Calculated properties

According to PBEsol, ScIn2Al2N5 (R3m) has a theoretical E_gap of 0.42 eV.
At the SCAN level, BeSrCaFeO6 (F-43m) shows a net magnetization of 0.40 μ_B/atom.
At the PBEsol level, SrMnSeO6 (P312) shows an enthalpy of formation of -1.75 eV/atom.
According to HSE06, ordered Hf0.25Zr0.75O2 (I-42m) (+0.75% isotropic strain within the (100) plane) has a reflectivity at 589 nm of 13.63 %, a n at 589 nm of 2.171, an imaginary refractive index (589 nm) of 0.000 and a n at 193 nm of 2.982.
At the PET-OMat-S (machine-learned potential) level, Sr4In2Zn6Sn3Ge5 (Fmm2) (+0.75% biaxial strain in the (001) plane) shows a ΔE vs. the undeformed cell of 0.524 meV atom⁻¹ and an average in-plane stress (σxx + σyy)/2 (tensile > 0) of 0.478 GPa.
According to PBEsol, IrPt2AgAl4 (Pmmm) has a D_calc of 11.49 g/cm3, an average distance from each atom to its closest neighbor of 2.640 angstrom, a unit-cell edge length a of 3.007 angstrom, a lattice constant b of 5.838 angstrom, a c-axis length of 6.568 angstrom and a ⟨d⟩ from the Ir site to its 8 NNs of 2.634 angstrom.
According to r2SCAN, ZnAl4Sb4Te (R3m) has a hole effective mass (harmonic mean over directions) of 0.236 m_e.
At the PBEsol level, FeCoNi4 (C2/m) (in the unit cell of FePdNi4) shows a theoretical E_gap of 0.00 eV.
At the HSE06 level, TiNbN2 (P4/mmm) (+1.6% isotropic strain within the (001) plane) shows a DOS within ~0.2 eV of EF of 0.344 states/eV per atom, a mean Fermi velocity ⟨vF⟩ of 10.61 10⁵ m/s and an average in-plane stress (σxx + σyy)/2 (tensile > 0) of 11.00 GPa.
At the PET-OMat-S (machine-learned potential) level, VMoF6 (R-3) shows a volume of 14.7 Å³ per atom.
At the PBEsol level, Rb2Pb3Te5 (C2/m) (remark: without LO-TO splitting) shows a highest-frequency Γ mode without LO–TO splitting of 134 cm-1.
According to PET-OMat-S (machine-learned potential), Co2TaSi2 (I4/mmm) (+1.2% biaxial strain in the (100) plane) has a volume of 12.9 Å³ per atom.